Computed values

- PdAs2 (Pa-3), (001) surface, 12.0 Å film: optB88-vdW (remark: doubtful: it includes the strain energy of another functional's geometry) specific surface energy 1.01 J/m^2
- Au1 Ni2 (C2/m, #12), (100) slab, 6.5 Å slab: PBE density of states N(E) averaged over approximately E_F ± 0.2 eV 1.567 states/eV per atom, spin polarization around the Fermi energy -77.65 %, maximum site-projected spin moment 0.768 μ_B
- Co2 Fe1 Ni2, (100)-oriented slab, slab thickness of about 11 Å, indexed in the ordered cell, Co atoms nearest the surface replaced with Cu: r2SCAN calculated E_gap 0.00 eV
- Hg1 Li1 Na1 (P-6m2, #187), Li-site In, substituted fraction x = 1/12: TPSS (remark: doubtful: it includes the strain energy of another functional's geometry) energy of substitution -0.11 eV
- Hf1 N6 Zr5 (C2/m, #12): PBEsol (remark: without LO-TO splitting) highest Γ-point phonon frequency 510 cm^-1
- gold(I) bromide (P42/ncm, #138), nanosheet, 2 layers thick: r²SCAN+D3(BJ) electron affinity (EA) 3.45 eV
- MnGaGe (P4/nmm), (100) surface, 7.9 Å film: PBEsol magnetization M 0.88 Bohr magnetons per atom
- Ga2SeS (P3m1), sheet, 3 layers: PBE+D3 reciprocal of the direction-averaged inverse hole effective mass 5.046 m_0
- Co2 O5 Sr2 (P4/mmm, #123), neutral Co vacancy defect (14-fold site), 36-atom supercell: SCAN (remark: doubtful) density of states N(E) averaged over approximately E_F ± 0.4 eV 0.232 states/eV per atom, spin polarization around the Fermi energy -76.72 %
- Ru2Pt (Immm), (001) surface, 8.3 Å film: LDA calculated E_gap 0.00 eV
- Mo2 Nb1 S8 W1 (P3m1, #156), neutral W antisite on the Mo site (site 1 of 2), 36-site supercell, all Δμ = 0 relative to the elemental phases: rev-vdW-DF2 (remark: doubtful: it includes the strain energy of another functional's geometry) energy of formation 0.12 eV
- Br3 Cl1 Mg2 (P2/m, #10): PBE+D3 calculated lowest direct band-gap energy E_dir 4.552 eV
- boron nitride, (110)-oriented slab, approximately 8 Å thick: r2SCAN calculated lowest direct band-gap energy E_dir 3.721 eV
- As4 Hf1 Mg2 Si1 (I-4, #82), Si-site Ga, substituted fraction x = 1/4: PBEsol a 5.887 angstrom, unit-cell edge length c 11.78 angstrom, average distance from the impurity site to the 4 nearest atoms 2.454 angstrom, change in cell volume per atom 0.617 %
- GeSiO4 (I41md), (110) surface, 8.6 Å film: PBEsol electron affinity (EA) 5.42 eV
- Na2 Ni1 O4 Ti1 (P2/m, #10), neutral Ni antisite on the Na site (site 2 of 2), 32-atom supercell: PBE (remark: doubtful: the cell's symmetry or starting geometry may have kept it from a lower structure) mean radial displacement of the defect's first coordination shell (positive outward) -0.040 angstrom, maximum host-atom displacement Δr_max 0.045 angstrom
- lithium thiogallate (Pna21, #33), (010) slab, 7.9 Å slab: LDA (remark: doubtful: it includes the strain energy of another functional's geometry) specific surface energy 0.61 J/m^2
- Sb4 Se1 Te5 (Cm, #8), (010) slab, 8.5 Å slab: r2SCAN electron affinity (EA) 4.07 eV
- Al2TeSe, Bi substituting for Se in a sheet, 1 in 12: PBE (remark: doubtful) IP 5.17 eV
- Ga1 In1 N3 Sc1 (P21/m, #11), (100) slab, 11.1 Å slab: PBE work function φ 5.02 eV
- platinum(II) sulfide (P42/mmc, #131), (101) slab, 12.1 Å slab: r2SCAN electron affinity (EA) 4.91 eV
- As1 Cd1 Cs4 P1 (R3m, #160): r2SCAN calculated E_gap 0.92 eV
- Ge3 Si4 Sn1 (Pm, #6), neutral Si vacancy defect (site 3 of 4), 32-atom supercell, +0.75% in-plane biaxial strain, (100)-oriented in the ordered crystal's frame, pure-element reservoirs: PET-OMat-S (machine-learned potential) energy of formation 1.36 eV
- Cd1 S1 Se1 Zn1 (Pmm2, #25), Zn-site Al, doped with 12.5% aluminum and biaxially strained by +2% in the (010) plane (tetragonal {100}): PBE a 4.085 angstrom, length of lattice vector b 4.156 angstrom, unit-cell edge length c 6.004 angstrom, average distance from the impurity site to the 4 nearest atoms 2.393 angstrom, change in cell volume per atom 0.638 %
- Ge5 Pb1 Si4 (Cm, #8), neutral Pb antisite on the Si site (site 4 of 4), 30-site supercell, all Δμ = 0 relative to the elemental phases: PET-OMat-S (machine-learned potential) energy of formation 0.81 eV
- Al3 Ga1 In2 Se6, nanosheet: r2SCAN (remark: doubtful: it includes the strain energy of another functional's geometry) enthalpy of mixing from the two-dimensional end members In5GaSe6 and Al5GaSe6 of the same structure type -20.18 meV per atom
- tetragonal PbTiO3 (P4mm), Ag substituting for Pb, 25% Ag: LDA calculated largest E_g near the Fermi energy 1.872 eV, calculated highest occupied to lowest unoccupied eigenvalue gap 0.000 eV
- Al3 As1 In1 N2 P1 (Pm, #6): r2SCAN (remark: doubtful: it includes the strain energy of another functional's geometry) ΔE_mix vs. Pm InAl3N2P2 and Pm InAl3N2As2 2.716 meV per atom
- H4 Li3 Na1 (Pm-3m, #221), neutral Na vacancy defect, 32-site supercell, all Δμ = 0 relative to the elemental phases: r2SCAN energy of formation 3.32 eV
- romarchite (tin monoxide), nanosheet, 2 layers thick: PBE+D3(BJ) average nearest-neighbor distance 2.238 angstrom, vertical height h between the lowest and highest atoms 7.154 angstrom, average layer-to-layer distance 4.806 angstrom
- Hf1 Se6 Sn1 Zr1 (Cm, #8), nanosheet, 2 layers thick: PBE+D3(BJ) calculated lowest direct band-gap energy E_dir 0.818 eV
- Mg1 O2 Zn1 (C2/m, #12), Zn-site Ga (site 2 of 2), substituted fraction x = 1/6: LDA calculated largest E_g near the Fermi energy 1.716 eV, calculated highest occupied to lowest unoccupied eigenvalue gap 0.000 eV [experiment: Mg0.5Zn0.5O (alloy): band gap = 4.5 eV (film)]